Calculated properties

At the r2SCAN level, Y$_4$Pd$_2$InGe$_4$ (space group C2/m, No. 12) shows a volume of 20.8 Å³/atom.